First-principles data

We ran DFT-PBE on monoclinic ordered Ge₀.₂₅Si₀.₇₅ in C2/m (uniaxially strained by -1.5% along [100]) and found that its longest Ge–X distance (X = first-shell neighbor) is 2.447 angstrom and its avg. transverse strain εT is 0.267 %. When trigonal AlNiCo in P3m1 is calculated with PET-OMat-S (machine-learned potential), the E_form is -0.1 eV/atom. When graphite (C) in P63/mmc is calculated with vdW-DF-cx (remark: without LO-TO splitting), the top zone-centre optical mode is 1598 cm-1. When C (P63/mmc) is measured, the highest zone-centre phonon is 1588 cm⁻¹ (graphite, E2u intralayer mode, IR active, infrared reflectance). We ran PBE+D3(BJ) on trigonal ordered MoS₀.₂₅Se₁.₂₅Te₀.₅ in P3m1 (ε_biax = -0.8% in the (0001) plane) and found that its lattice strain Δd/d0 of the (0001) planes is 0.327 %. When rhombohedral Ti₂NiMnO₆ in R3 is calculated with DFT-PBE, the largest local spin magnetic moment μ_spin is 4.225 μ_B. We ran DFT-PBEsol on hexagonal Al₂CuAg in P6̄m2 (ε_biax = +2% in the (101̄0) plane) and found that its V/N is 15 Å^3/atom. When orthorhombic ordered Hf₀.₂₅Ti₀.₇₅O₂ in Immm (ε_biax = +2.4% in the (001) plane) is calculated with DFT-PBE (remark: doubtful), the average electron effective mass is 1.12 m₀. We ran SevenNet-l3i5+D3(BJ) (machine-learned potential) on cubic titanium orthosilicate in F4̄3m and found that its B0 is 107 GPa. When Mg2Cd4ZnS7 in R-3m (+1% biaxial strain in the (0001) plane) is calculated with DFT-PBE, the lattice parameter a is 3.828 angstrom, the lattice parameter c is 64.81 angstrom, the crystal density is 4.773 g cm⁻³, the mean NN distance is 2.677 angstrom, the shortest Cd–neighbor distance in the first coordination shell is 2.730 angstrom and the longest Cd–X distance (X = first-shell neighbor) is 2.750 angstrom. We ran vdW-DF-cx on trigonal MoHf₅C₄ in P3̄m1 (8 GPa) and found that its density of electronic states g(E) within roughly 0.2 eV on either side of the Fermi level is 0.365 states/eV per atom. When tetragonal AlPtWTi in P4mm is calculated with DFT-PBEsol (remark: without LO-TO splitting), the top zone-centre optical mode is 333 cm-1. When monoclinic PbK₂GeO₄ in C2 is calculated with DFT-r2SCAN, the E_form is -1.7 eV/atom. When trigonal Mg₃SSeTe in P3m1 is calculated with DFT-PBEsol, the static k value is 8. We ran DFT-PBEsol on MgZn2O3 in Cmc21 (Cmc21 order with 33% unlike pairs) (remark: doubtful: it includes the strain energy of another functional's geometry) and found that its E_form is -1.9 eV/atom. When trigonal ordered Ge₀.₇₅Si₀.₂₅ in P3m1 (ε_biax = +2.4% in the (0001) plane) is calculated with DFT-PBEsol, the lattice strain Δd/d0 of the (0001) planes is -0.878 %. When hexagonal InAg₂ in P6₃/mmc is calculated with MACE-MPA-0 (machine-learned potential), the V/N is 20 Å^3/atom.